Simulation summary

| Formula | Symmetry | System | Functional | Ionisation energy [eV] |
|---|---|---|---|---|
| lanthanum selenide (La<sub>2</sub>Se<sub>3</sub>) | P2<sub>1</sub>/m | (110) surface plane, 11.3 Å thick film | r²SCAN | 5.73 |